{"formula": "KCaAsO4·8H2O", "sg": "Amm2", "xc": "r2SCAN+rVV10", "volume [Å3/atom]": 9.3}
{"formula": "CsNaPbF6", "sg": "P312", "xc": "r²SCAN", "volume [Å3/atom]": 21.4}
{"formula": "RhPt5In2", "sg": "Pbam", "xc": "r²SCAN", "volume [Å3/atom]": 16.0}
{"formula": "Mo2O4(SO4)", "sg": "P21", "xc": "r2SCAN+U", "volume [Å3/atom]": 14.2}
{"formula": "Cu3ZnW4O16", "sg": "P1", "xc": "r2SCAN+U", "volume [Å3/atom]": 11.1}
{"formula": "YSc2", "sg": "R-3m", "xc": "r²SCAN", "volume [Å3/atom]": 27.6}
{"formula": "Fe2OF2", "sg": "C2/c", "xc": "r2SCAN+U", "volume [Å3/atom]": 11.7}
{"formula": "CaAgAu2Ga2", "sg": "P-3m1", "xc": "r²SCAN", "volume [Å3/atom]": 19.6}
{"formula": "KLiPtBr6", "sg": "P312", "xc": "r2SCAN+rVV10", "volume [Å3/atom]": 30.5}
{"formula": "La3YZr4O14", "sg": "R-3m", "xc": "r²SCAN", "volume [Å3/atom]": 14.1}
{"formula": "La2Ag2In", "sg": "P4/mbm", "xc": "r²SCAN", "volume [Å3/atom]": 27.3}
{"formula": "LiH2I", "sg": "Cmcm", "xc": "r2SCAN+rVV10", "volume [Å3/atom]": 19.8}